Calculated properties

HfZrO4 (Pc), F on O's site next to Y on Hf's site, polar orthorhombic phase, Hf and Zr in alternate (001) planes, charge +1, spin 1/2, on the O site with 2 Hf and 1 Zr at a mean 2.11 Å, about C1 symmetry, nucleus: Y with 1 F at 2.20 Å and 6 O at 2.20 to 2.35 Å, part of the defect, 2.35 Å from the atom with the most spin
functional: HSE06 hybrid DFT
remark: a lower, rearranged state exists; the isotropic part lacks core polarization
⁸⁹Y HFC principal value (smallest in magnitude): 0.11 MHz
⁸⁹Y principal hyperfine coupling constant (intermediate in magnitude): 1.84 MHz
⁸⁹Y hyperfine A-tensor eigenvalue of largest magnitude: 1.94 MHz

Ru(acac)2(CO)2* → Ru(acac)2(CO)* + CO* step on ruthenium (0001) bearing 5.0 adsorbed O atoms per nm², 1.59 nm² cell, acac: acetylacetonate
functional: rev-vdW-DF2
remark: this method missed its lab check on clean surfaces' barriers; any barrier to entering the layer is left out
transition-state energy relative to the gas-phase reactant: -2.28 eV

Pca2_1 Hf0.5Zr0.5O2 (010) slab in vacuum (6 cation layers), polar axis c, Hf and Zr in alternate planes, 2×1 cell, bare, doped with 1 Sr for Hf and 1 O vacancy per 53 Å² cell, dopants in the second cation layer
functional: r2SCAN+rVV10
remark: not checked against measurements
mean effective co-ordination number of strontium: 7.2
average bond length around strontium: 2.498 Å
average Bader charge of Sr: 1.60 e
min. V_O–Sr spacing: 2.07 Å
average bond vector change in regions remote from the dopants: 0.11 Å

the reactant complex of the gas-phase protolysis TaF4I + HI → TaF3I2 + HF, singlet
functional: r2SCAN-D4//ωB97X-D3(BJ)
remark: not checked against measurements
enthalpy relative to the separated reactants at 298 K: -20.1 kJ mol⁻¹

TiN(001)/amorphous Ta2O5/TiN(001), Ta atom (bonded to 5 O at 1.94 to 2.23 Å and 1 N at 2.01 Å; 2.1 Å into the amorphous Ta2O5 from the electrode's outer plane) in a stack
functional: LAK ΔSCF on r2SCAN geometries
remark: atoms' shifts narrowly missed their lab check; one small model of the interface; a final state screened by an electron from the metal, up to 1 eV under the poorly screened one; the oxide's binding energies are probably too high
Ta 4f binding energy relative to gas-phase TaF5 (solid referenced to the Fermi level, gas to the vacuum level): -10.62 eV

Ge hopping along the Ir/TiN coincidence interface (Ir(111) ∥ TiN(111), Ti-terminated), matched at 16:13 surface cells, rotated by 13.9°, TiN strained by 0.8% and 0.8%
functional: RPBE
remark: the same calculation in r2SCAN missed its lab check; an idealized interface; metastable, as the host can rebuild around the defect
E_seg relative to the most stable bulk Ir site (negative = bound): -0.24 eV

surface-bound MoOI on silicon-terminated Mo5Si3(110)
functional: rev-vdW-DF2
ΔZPVE on adsorption: 0.03 eV
net Bader charge of the adsorbate: -0.95 e
work-function difference between the surface with and without the adsorbate, one adsorbate per 1.01 nm²: -0.34 eV
maximum harmonic vibrational wavenumber of the adsorbate: 460 cm-1

InN (0001) face covered with adsorbed hydrogen, reaction AlCH3(g) + H* → AlH(CH3)* (insertion in a surface bond) at a surface In atom, H on three top atoms in four, 1.30 nm² cell
functional: transition-state theory on r2SCAN+rVV10
remark: not checked against measurements; a carrier lies partly on the slab's underside
base-10 logarithm of the rate constant (s⁻¹) at 400 °C, with the adsorbed state as the initial state: 9.5
base-10 logarithm of the rate constant (s⁻¹) at 550 °C, with the adsorbed state as the initial state: 10.3
base-10 logarithm of the rate constant (s⁻¹) at 700 °C, with the adsorbed state as the initial state: 10.8

a-In–Ga–Zn–O with cation ratio In:Ga:Zn = 3:1:2, In atom (with a share of the trapped electrons; neighbours O at 2.08, 2.12, 2.19, 2.20 and 2.34 Å; nearest metal Ga at 3.07 Å; 2.19 Å from the defect) at an O vacancy with one H 4.4 Å away (charge -1; as H on metal; the missing O was bonded to 3 In; the metals nearest to the vacant site are In at 1.5 Å, In at 2.2 Å, Ga at 2.5 Å, In at 2.7 Å and In at 3.5 Å)
functional: r2SCAN ΔSCF
remark: not checked against measurements; a learned potential made the glass; it may ionize in a larger cell; metals trap two of the electrons, and in HSE06 such forms are almost never as stable as charge +1; includes a lasting rearrangement of the glass; without the cell's charged background, about 0.2 eV higher per unit of positive charge
In 3d core-level binding energy shift relative to the In average in the defect-free film: -0.17 eV

non-crystalline In-Zn oxide of metal composition In:Zn = 1:3, O atom (bonded to 2 In and 2 Zn; 3.74 Å from the defect) at interstitial H (charge -1; as H on metal; nearest metals Zn at 1.6 Å, Zn at 1.7 Å, Zn at 2.0 Å, Zn at 2.6 Å and Zn at 3.4 Å)
functional: HSE06 on r2SCAN geometries
remark: such values missed their lab check; a learned potential made the glass; usually not the lowest form at this charge
C_Q(¹⁷O): 2.10 MHz

GaAs, As-Ga pair (As_{Ga}–Ga_{As}), charge +1, spin 1/2, about Cs symmetry, nucleus: As with 3 As at 2.47 Å and 1 Ga at 2.52 Å, part of the defect, 2.52 Å from the atom with the most spin
functional: r2SCAN on HSE06 geometries
remark: probably depends on the cell's size; sensitive to the k-mesh
⁷⁵As nuclear quadrupole coupling constant: -116 MHz
integrated spin magnetization in the atom's Voronoi volume: 0.003 electrons

single-silanol-terminated (101) surface of α-cristobalite SiO2 with a hydroxyl density of 4.9 nm⁻², etch step (*NH)Si(CH3)3 + H2O(g) → *NH2 + Si(CH3)3(OH)(g) (H2O breaking the last Si-N back bond), 1.63 nm² cell
functional: r2SCAN+rVV10
highest occupied level of the slab relative to the vacuum level before reaction: -6.77 eV
position of the slab's lowest empty level prior to reaction, with the vacuum level set to zero: -1.38 eV
change in outward dipole moment per cell from the initial surface to the transition state: 0.08 e Å

regular Si-O bond near the interface of HfO2/nitrided SiO2 on Si(001), 1.4 Å into the amorphous SiO2 from interface 2, the first interface of SiO2 with HfO2, total charge 0, reaction: Si-O + H2O → Si-OH + H-O
functional: RPBE
remark: one path at one site in one model; not checked against measurements
activation energy of the reverse reaction: 0.47 eV

oxygen-vacancy–sulfur complex near the interface of an amorphous HfO2 film on amorphous In2O3, 5.4 Å into the amorphous HfO2 from interface 1
functional: TASK
remark: one site in one model; a metastable level in HSE06; the defect moves or rebonds away from this site; a nearby site is lower; a lower state of another sort isn't counted; includes a wider rearrangement of the stack; an unsure charge correction; its depth differs with its charge; the same calculation in HSE06 missed its lab check
thermodynamic charge-state transition energy (+5/+4) measured from the valence band top of amorphous In2O3: 0.62 eV

CH3NHCH(ads) on CoSi2(110) with Co/Si termination
functional: rev-vdW-DF2
net Bader charge of the adsorbate: -0.61 e
work-function difference between the surface with and without the adsorbate, one adsorbate per 1.21 nm²: -0.86 eV
maximum harmonic vibrational wavenumber of the adsorbate: 3309 cm-1

4H-SiC (P63mc) with Tl on 2.78% of the C sites (1.3×10²¹ cm⁻³), periodic array of neutral dopants, site beside 4 Si (hexagonal), at the undoped r2SCAN lattice, site symmetry 3m, no spin-orbit coupling
functional: HSE06 on r2SCAN geometries
remark: not checked against measurements; another form is close in energy, and other methods may prefer it
doping-induced shift of the lowest level of the split valence band edge (majority spin): -0.192 eV
spectral weight of the lowest majority-spin VBM-derived level: 81 %
ΔE_VBM (doped − undoped, 2nd-lowest sublevel, maj. spin): 2.042 eV
majority-spin spectral weight of the second-lowest level of the split valence band edge: 10 %

one carbon atom on suspended defect-free monolayer 1H-MoS2
functional: RPBE-D3(0) on r2SCAN+rVV10 geometries
remark: r2SCAN+rVV10 missed the one such barrier measured; bonds of the sheet break open; only between two bound sites, not for getting free; a lower state that displaces an atom of the sheet isn't counted; partly strain, at r2SCAN+rVV10's lattice constant
penetration barrier with respect to the deepest adsorption minimum: 0.97 eV

*CH3OH → *CH3O + *H on (CH3)3CN*-precovered Mo(321), 3.0 (CH3)3CN* nm⁻², 1.67 nm² cell
functional: rev-vdW-DF2
remark: not checked against measurements; the layer has a lower arrangement that the search missed; the search may have missed a lower arrangement of the layer
reaction energy for separately adsorbed reactants and products: -1.79 eV

(0001) face of beta-Si3N4 bearing 6.0 NH2 and 6.0 NH species per square nanometre, N atom (in Cl4H3N2Si2; bonded to 2 H and N; donating an H bond to N) of the adsorbed product of the step N-Si(SiCl3)Cl2* + N2H4 → N-Si(SiCl3)Cl(NHNH2)* + HCl (earlier: Si2Cl6 binds at N-H and loses Cl as HCl; SiCl3 = trichlorosilyl), coverage 0.67 per nm²
functional: r2SCAN ΔSCF on r2SCAN+rVV10 geometries
remark: its lab check passed, but had no case like this; the product may have lower forms
N 1s core ionization energy (relative to the vacuum level of the surface with no adsorbate, calibrated using one experimental peak): 404.30 eV
N 1s chemical shift referenced to the substrate's own N 1s line: 3.88 eV
N 1s CLS in the initial-state approximation, relative to the substrate peak: 2.57 eV
relaxation contribution to the N 1s chemical shift with respect to the substrate peak: 1.31 eV

mono-I-terminated Si(100)-(2×1) (one I bonded to each dimer atom), etch step (*Si)2(*SiI)SiI → the surface without it + SiI2(g) (SiI2 leaving, with its neighbour's I), 1.18 nm² cell
functional: rev-vdW-DF2//r2SCAN+rVV10
remark: not checked against measurements; for the first to leave a perfect terrace; includes the strain of a crowded layer; the product is barely a minimum
reaction energy to the adsorbed products, before desorption: 3.63 eV

H at an interstitial site near the interface between (001)-oriented bixbyite In2O3 and an amorphous Al2O3 overlayer, 2.1 Å into the bixbyite In2O3 from interface 1, bonded to 1 O at charge +1, bonded to 1 In at charge -1
functional: HSE06 hybrid DFT
remark: one site in one model
net spin moment, q = 0: 1 Bohr magnetons
intrinsic atomic orbital charge, H atom, q = 0: 0.05 e
Hirshfeld spin population of the most spin-polarized atom, H, charge state 0: 0.44 Bohr magnetons

amorphous In-Ga-Zn oxide (In:Ga:Zn = 1:3:2), O atom (neighbours Ga at 1.84 Å (which has 4 O), Ga at 1.88 Å (5 O), In at 2.17 Å (5 O)), defect-free, quenched sample 7, 1 eV broadening, energy scale calibrated to ZnO's measured peak
functional: LAK with a full core hole on r2SCAN geometries
remark: not checked against measurements; a learned potential made the glass
O K-edge XAS peak cross-section (1st of 3 peaks): 1.01 Mb
oxygen K-edge photoabsorption cross section at peak 2 of 3: 1.02 Mb
maximum cross-section of the 3rd of 3 peaks in the O K-edge absorption spectrum: 0.59 Mb

the aqueous equilibrium [Ga(NH2OH)2(H2O)4]³⁺ + NH2OH ⇌ [Ga(NH2OH)3(H2O)3]³⁺ + H2O, ligand, in any protonation state: hydroxylamine
functional: r2SCAN-D4/SMD//B3LYP-D4 with 12 explicit outer waters
remark: the same calculation in ωB97M-V/SMD missed its lab check; the method's mean absolute error on like measurements is 2.9 log units
binding constant expressed as log10 K at 25 °C: 0.5

vdW bilayer of GaS with zero twist angle and AbbA BccB stacking, under a vertical pressure of 2 GPa, sites lettered from the bottom, anions in capitals
functional: DFT-LDA
remark: not checked against measurements
vertical distance between the nearest atomic planes of adjacent layers: 2.756 Å
electrostatic potential step Δφ across the slab (vacuum above minus below): -39.8 mV
rigid-layer shear mode frequency: 25.0 cm-1
interlayer breathing mode of rigid layers: 44.8 cm-1
average electrostatic potential at the top-layer atoms relative to the bottom-layer atoms: -40.7 mV

monoclinic ZrO2 (P21/c), Si on Zr's site next to Y on Zr's site, charge 0, spin 1/2, about C1 symmetry, nucleus: Zr with 7 O at 2.05 to 2.27 Å, 2.27 Å from the atom with the most spin
functional: r2SCAN on HSE06 geometries
remark: a lower, rearranged state exists; the isotropic part is numerically unsure by about 3 MHz; the isotropic part lacks core polarization; in a test radical the isotropic part was over 25% off the all-electron value
⁹¹Zr isotropic hyperfine coupling constant: 6.05 MHz

the aqueous cleavage of the Si-O bond of SiF3-OHf(OH)3 (a cluster model of a silicate of Hf) by OH⁻, 3 further explicit waters, etchant at 1 mol/L, associative path
functional: ωB97M-V/C-PCM//B3LYP-D4
remark: this method missed its lab check; includes the metal's uptake of water; the metal may hold too few waters; forms with a further bridge, which can be much lower, were left out
Int3 adduct free energy vs. free reactants (25 °C): -125.3 kJ mol⁻¹
ΔG‡ of TS4 (Si–O bond scission) measured from the separated reactants at 25 °C: -94.9 kJ mol⁻¹
product-complex free energy at 25 °C, referenced to the free reactants: -120.4 kJ mol⁻¹

gaseous tBuSH, name: tert-butanethiol
functional: G0W0@ωB97X-D3(BJ)//ωB97X-D3(BJ)
E_B of occupied level 7 (numbered from the HOMO, degenerate levels grouped): 15.5 eV
E_B of occupied level 8 (numbered from the HOMO, degenerate levels grouped): 16.0 eV
E_B of occupied level 9 (numbered from the HOMO, degenerate levels grouped): 18.2 eV

a-SiOCN (11 at.% H, Si40O40N18C10H14 supercell), reaction Si-N + CH3OH → Si-OCH3 + H-N of one molecule with one Si-N bond, at one 1.74 Å bond picked for a low transition state, with the attacked Si bonded to 1 O and 3 N, and the leaving N to 3 Si at angles of 110° and 115° to the bond, at the transition state
functional: r2SCAN+rVV10
remark: the glass is a bond-switching model; the attacked bond doesn't fully break
net atomic charge on the attacked Si (Bader): 3.16 e
atoms-in-molecules (AIM) net charge of the leaving nitrogen: -2.19 e
atoms-in-molecules (AIM) net charge of the molecule's oxygen: -1.30 e
atoms-in-molecules (AIM) net charge of the transferred hydrogen: 0.57 e

W(NtBu)2(NMe2)2 adsorbed on bare Pd(111), coverage 0.61 per nm², intact
functional: rev-vdW-DF2
remark: the same calculation in r2SCAN+rVV10 missed its lab check
binding energy to the surface (negative if bound): -2.68 eV

alpha-Al2O3, Ca-F pair (Ca_{Al}–F_{O}), charge -2, atom: Ca with 5 O at 2.11 to 2.42 Å and 1 F at 2.18 Å, part of the defect
functional: PBEsol ΔSCF on r2SCAN geometries
remark: such values missed their lab check, which had only other elements
Ca 2p XPS chemical shift vs. Ca on the Al site (q = -1): -0.66 eV

bixbyite In2O3(111), hydroxylated, bridging OH at 3.4 per nm², etch step *In + *OH + HF(g) + HF(g) → *In-F + HF(g) + H2O(g) (HF turning OH into H2O, with a second HF as the proton's relay), 1.78 nm² cell
functional: r2SCAN+rVV10
bond length d_In–F in the product for the bond formed in the reaction: 2.22 Å

solid C4HF10Sb (SMILES FC(F)(F)[C](F)(F)[SbH][C](F)(F)C(F)(F)F), molecular crystal, space group P21/c, 4 formula units per primitive cell, an ordered model of a disordered crystal
functional: rev-vdW-DF2
remark: this method missed its lab check on differences between like compounds; probably too high, as the crystal has no thermal expansion or disorder
S_gas − S_solid at 298 K and 1 bar: 200 J/(mol K)